1. MgCdZn2O4 [R3m]: TASK conduction-band effective mass 0.31 mₑ
2. Hf2ZrAl3 [Cmmm]: r2SCAN calculated density 7.785 g/cm³, mean nearest-neighbour (NN) spacing 2.961 Å, unit-cell parameter a 4.244 Å, b-axis length 12.77 Å, lattice constant c 4.167 Å, mean Al-site bond distance (CN = 12) 2.985 Å
3. ordered ZrTe0.75S0.25 [Pm]: MACE-MPA-0 (machine-learned potential) Voigt–Reuss–Hill shear modulus 43.39 GPa, isotropic Young's modulus in the Voigt–Reuss–Hill (VRH) scheme 112.8 GPa, ω_max(Γ) of the simulation cell 248.4 cm^-1, VRH Poisson's ratio 0.300, polycrystalline longitudinal sound velocity 4.659 km/s, speed of sound (shear waves, polycrystal) 2.491 km/s
4. La3N2Se [C2/m]: HSE06 average volume per atom 21.3 Å³/atom
5. GaAlB2N4 [Amm2], -2.25% biaxial strain in the (001) plane: PET-OMat-S (machine-learned potential) lowest zone-center optical phonon frequency (negative if imaginary) 183.0 cm^-1
6. In4GaP3As2 [Imm2]: PBEsol calculated direct band gap 0.184 eV
7. HfSnO4 [Pmn2_1]: r2SCAN θ_D from elastic constants 484.2 K
8. Ca7LaZn2 [Amm2]: SevenNet-0 (machine-learned potential) Voigt–Reuss–Hill shear modulus 9.15 GPa, isotropic Young's modulus in the Voigt–Reuss–Hill (VRH) scheme 23.99 GPa, ω_max(Γ) of the simulation cell 151.2 cm^-1, energy of mixing ΔE_mix (reference states: Ca4Zn and La4Zn, both in space group I4/mmm) 25.22 meV/atom, VRH Poisson's ratio 0.311, polycrystalline longitudinal sound velocity 3.566 km/s
9. ordered K0.5Rb0.5Au [P4/mmm]: PBEsol C44 11.91 GPa, VRH Poisson's ratio 0.331, polycrystalline longitudinal sound velocity 1.955 km/s, speed of sound (shear waves, polycrystal) 0.982 km/s, θ_D from elastic constants 104.7 K
10. AgPtSb [F-43m]: rSCAN density of states within about 0.2 eV of the Fermi energy 0.455 states/eV per atom, Fermi-surface average of v_F 8.979 10⁵ m/s
11. Ba3Ta2O8 [R-3m]: MACE-MPA-0 (machine-learned potential) average volume per atom 18.4 Å³/atom
12. W2InGaO8 [Imm2], P = 1.5 GPa: HSE12 average volume per atom 11.1 Å³/atom